Calculated properties

crystal, case, method, remark, log10 of the forward rate constant in s⁻¹ at 200 °C, log10 of the forward rate constant in s⁻¹ at 300 °C, log10 of the forward rate constant in s⁻¹ at 400 °C, log10 of the backward rate constant in site⁻¹ s⁻¹ at 300 °C and unit coverages
reaction Ru(cyclo[C(C(CH3)2)CHCHC(CH3)CHCH])(tmm)* → Ru(tmm)* + cyclo[C(C(CH3)2)CHCHC(CH3)CHCH]* on Ru(0001), tmm: trimethylenemethane, harmonic transition-state theory on rev-vdW-DF2, this method missed its lab check on barriers, 4.0, 5.4, 6.4, 0.8